crystal	space group	system	functional	computed band-gap energy [eV]
BiCdGaTe	R3m, no. 160	on the lattice of CdGaSbTe	optB88-vdW	0.00
Al₅CoPt₄	P4/mmm, no. 123	-	LDA	0.00
AlIn₃P₂Sb₂	Cm, no. 8	-	HSE06	1.04
AgF₆Rb₂Tl	C2/m, no. 12	+2% uniaxial strain along [100], other dimensions held	HSE06	2.72
CsMg₂NaP₂	P4mm, no. 99	-	B3PW91	2.30
CoTa₅	P4/mmm, no. 123	-	PBEsol	0.00
Mg3Pd4In2	P-3m1	-	vdW-DF-cx	0.00
CaF₆Tc	Fm-3m, no. 225	-	r²SCAN	0.00